{"compound": "a-InGaZnO4 (low density, 5.53 g/cc)", "system": "In atom (bonded to 5 O; 3.37 Å from the defect) at interstitial H (charge +1; as a hydroxyl; nearest metals Zn at 2.4 Å, In at 2.6 Å, In at 2.7 Å, Ga at 2.9 Å and In at 3.4 Å)", "method": "r²SCAN", "remark": "not checked against measurements; a learned potential made the glass; includes a lasting rearrangement of the glass; without the cell's charged background, about 0.2 eV higher per unit of positive charge; with the core hole its sign may differ", "initial-state In 1s core-level shift (CLS) from the mean In binding energy in the defect-free film [eV]": 0.10, "initial-state contribution to the In 1s binding energy shift, referenced to the same atom with no defect present [eV]": -0.04}